- rhombohedral Zr3CrN4 [R-3m, #166]: GGA-PBEsol net spin moment 0.24 μB per atom
- Al4S3Se2Te [Cm]: rev-vdW-DF2 average distance from the Al site to its first coordination shell 2.511 Å
- orthorhombic Pb5Sn2Te7 [Immm, #71], 43% unlike-species pairs, Immm ordering: GGA-PBEsol volume per atom 32.8 Å³/atom
- rhombohedral Ga3Al2P4Bi [R3m, #160]: HSE DOS within ~0.2 eV of EF 0.052 states/eV per atom
- Ti3Cu2Al4 [C2/m]: HSE DOS within ~0.2 eV of EF 0.378 states/eV per atom
- tetragonal LiGaGeO4 [I-4, #82]: GGA-PBEsol B0 59 GPa
- cubic NdGaO3 [Pm-3m, #221]: GGA-PBEsol net spin moment 0.60 μB per atom
- tetragonal Ba2PtO2F2 [I4/mmm, #139]: SevenNet-l3i5 (machine-learned potential) elastic constant C44 31.05 GPa, polycrystalline Poisson's ratio ν (Hill average) 0.316, isotropic aggregate VP 4.288 km/s, polycrystalline transverse sound velocity 2.225 km/s, Debye temperature from elastic wave velocities 282.2 K
- Fe13CoIr2 [P4/mmm]: r²SCAN elastic constant C13 156.1 GPa, elastic constant C33 296.5 GPa, elastic constant C44 119.1 GPa, largest on-site spin moment 2.951 Bohr magnetons, polycrystalline Poisson's ratio ν (Hill average) 0.302, isotropic aggregate VP 5.711 km/s
- tetragonal Fe2AuPdNi4 [P4/mmm, #123]: EAM (force field) volume per atom 12.4 Å³/atom
- cubic LiSrHfNbO6 [F-43m, #216]: MACE-MPA-0+D3(BJ) (machine-learned potential) volume per atom 13.3 Å³/atom
- monoclinic C16H24Cl4CuN2 [C2, #5]: HSE06+D3 (remark: doubtful) hole eff. mass (directional harmonic avg.) 6.142 mₑ